DFT results

SrGa4Se7 (Pc), temperature: 300, grain: 20 by r2SCAN+rVV10 → lattice thermal conductivity along the c axis at 300 K (BTE, r2SCAN) 0.56 W m⁻¹ K⁻¹
monoclinic CoTi4S8 (C2/m, #12) by r2SCAN → plasma frequency anisotropy ωp,mid/ωp,max along the principal axes 1, solar absorption efficiency of a flat surface 62 %, visible light transmittance of a film 10 nm thick 41 %, localised surface plasmon Q factor (−ε1/ε2) for 633 nm light 0.00, R(633 nm) 37 %, reflectance contrast between polarisations at 633 nm 6 points
trigonal SrMg2Sb2 (P-3m1, #164) by r2SCAN → high-frequency dielectric constant ε∞ (r2SCAN) 8.49
orthorhombic Sc2ZrN3 (Immm, #71) by r2SCAN → r2SCAN electron-phonon resistivity at 300 K in the lowest-resistivity direction 10.44 μΩ-cm
Cu2ZrTe3 (C2/m) by r2SCAN+rVV10 → mean absorption cross section per unit volume of a small sphere in water at wavelengths from 400 to 700 nm 11.2 μm² per μm³
orthorhombic Ni3V2O8 (Cmce, #64) by r2SCAN+U, with HSE06's ε∞ → static k value 9.3
cubic NdCu3Fe4O12 (Im-3, #204) by r2SCAN → ρ 6.35 g/cm^3, signed distance to the hull of all other phases (positive above) -8 meV atom⁻¹, D(EF) 0.16 per eV per atom
HfSeI (P42/mmc) by r2SCAN → energy width of the hyperbolic regime 1.09 eV, chroma √(a*² + b*²) 6, lightness index L* 60, CIE a* -2, CIELAB b* -6, minimum plasma energy over polarizations 1.10 eV
TiIrBe2 (Fm-3m) by r2SCAN → shear modulus G 71 GPa, modulus of elasticity 191 GPa
hexagonal YHf3N4 (P63/mmc, #194) by r2SCAN → r.m.s. velocity on the Fermi surface 6.82 10⁵ m/s, plasma frequency ωp along a 4.63 eV, ħω_p,b 4.63 eV, ħω_p,c 6.39 eV
trigonal Ca6N3I2Br (P-3m1, #164) by r2SCAN → high-frequency dielectric constant ε∞ (r2SCAN) 4.95
SrTiGeO5 (P21/c) by derived from AMSET without the carriers' screening of phonons (r2SCAN's bands fitted to HSE06's, with spin-orbit coupling), and from the phonons' Boltzmann equation (r2SCAN) → peak p-type ZT at 900 K with the lattice thermal conductivity scaled from 300 K 0.0924